Simulation summary

Cs₃RbMg₄P₄ (I4mm, tetragonal) by TPSS (remark: doubtful: it includes the strain energy of another functional's geometry) → formation energy referenced to the P4/nmm phases of CsMgP and RbMgP 2.340 meV per atom